DFT results

## Au<sub>8</sub>CuGe<sub>2</sub> in C2/m, (010) surface, 10.6 Å thin film
HISS results
near-Fermi-level density of states (DOS, window half-width ≈ 0.2 eV): 0.277 states/eV per atom

## InGa2AlAs4 in C2/m, neutral In vacancy, 32-atom cell
DFT-HSE06 results
near-Fermi-level density of states (DOS, window half-width ≈ 0.4 eV): 0.332 states/eV per atom

## TaNb<sub>4</sub>Si<sub>3</sub> in C2/c, neutral Nb vacancy, 32-atom supercell, elemental reference states
vdW-DF-cx results
remark: doubtful: it includes the strain energy of another functional's geometry
formation energy E<sub>f</sub>: 3.53 eV

## ZrGe<sub>2</sub>O<sub>6</sub> in C2/c, Sn at the Zr position, 1 in every 4 substituted
r²SCAN+D3(BJ) results
energy of substitution: 5.78 eV

## Ti<sub>2</sub>VTa<sub>3</sub>Ge<sub>3</sub> in Amm2
rSCAN results
near-Fermi-level density of states (DOS, window half-width ≈ 0.4 eV): 0.763 states/eV per atom

## MgPt<sub>5</sub>As in P4/mmm, Sb at the As position, 1 in every 4 substituted
DFT-r2SCAN results
near-Fermi-level density of states (DOS, window half-width ≈ 0.4 eV): 0.420 states/eV per atom

## Cu<sub>3</sub>SbTe<sub>4</sub> in I-42m, (100) surface, 12.1 Å thin film
DFT-r2SCAN results
work function Φ: 5.03 eV

## Ti3Ta in Imm2, (100) surface, 5.6 Å film
DFT-r2SCAN results
mean nearest-neighbour distance: 2.690 Å
slab thickness between the outermost nuclei: 4.398 Å
shortest interatomic distance: 2.621 Å

## Ta<sub>2</sub>NbWIr in Fmm2
HSEsol+SOC results
near-Fermi-level density of states (DOS, window half-width ≈ 0.4 eV): 0.457 states/eV per atom

## ordered KTa<sub>0.5</sub>Nb<sub>0.5</sub>O<sub>3</sub> in Fm-3m
DFT-PBEsol results
average volume per atom: 12.7 Å³ per atom

## ordered TiSi<sub>0.5</sub>Ge<sub>1.5</sub> in C222
DFT-PBEsol results
near-Fermi-level density of states (DOS, window half-width ≈ 0.4 eV): 0.386 states/eV per atom

## TiMoS<sub>4</sub> in Cm, freestanding sheet, 2-layer
HSE06+D3(BJ) results
computed smallest direct gap: 0.382 eV

## In8TeS2Se5 in P3m1, P substituting for S (site 1 of 2), 1 in 6
r²SCAN+rVV10 results
remark: doubtful
net spin magnetic moment per cell: 0.125 Bohr magnetons
highest spin magnetic moment among all atomic sites: 0.048 Bohr magnetons

## RbLiPdF<sub>6</sub> in P312
WC results
remark: doubtful
electron effective mass: 5.69 m_e

## Ta<sub>3</sub>MoGa<sub>2</sub>C<sub>2</sub> in P3m1
DFT-r2SCAN results
E<sub>form</sub>: -0.49 eV atom⁻¹

## Ti<sub>6</sub>MnP<sub>2</sub> in P-62m, (10-10) surface, 5.9 Å thin film
PBEsol+DMFT results
computed band gap: 0.00 eV

## ordered Mg<sub>0.4</sub>Cd<sub>0.2</sub>Zn<sub>0.4</sub>O in C2, neutral Zn vacancy, supercell size: 30 atoms
revPBE0 results
computed largest gap near E<sub>F</sub>: 2.097 eV
computed HOMO-LUMO gap: 0.862 eV
net spin magnetic moment per cell: 2 Bohr magnetons
highest spin magnetic moment among all atomic sites: 0.651 Bohr magnetons

## ordered In<sub>0.5</sub>Al<sub>0.5</sub>S in Ima2, (010) surface, 4.5 Å thin film
HISS results
computed smallest direct gap: 2.894 eV

## Zr<sub>2</sub>NiAl<sub>8</sub> in P4/mmm, neutral antisite Zr on the Al sublattice (site 2 of 3), 44-atom supercell, elemental reference states
r²SCAN+rVV10 results
formation energy E<sub>f</sub>: 0.45 eV

## Pb<sub>2</sub>BiI in R-3m
DFT-r2SCAN results
a-axis length: 4.716 Å
cell parameter along the c axis: 23.49 Å
calculated density: 8.262 g/cm3
mean nearest-neighbour distance: 3.281 Å
average distance between I and its 6 nearest neighbours: 3.519 Å

## CaRh2GaGe in P4/nmm
DFT-PBEsol results
B<sub>0</sub>: 126 GPa

## silver fluoroborate in Cmcm
DFT-HSE06 results
computed largest gap near E<sub>F</sub>: 5.253 eV
computed HOMO-LUMO gap: 5.253 eV

## RaMnTeO<sub>6</sub> in P312, neutral interstitial Mn, supercell size: 27 atoms
DFT-r2SCAN results
max. displacement of host atoms: 0.319 Å

## Fe<sub>3</sub>Pt<sub>5</sub>CoNi in Pm
DFT-PBEsol results
average volume per atom: 13.2 Å³ per atom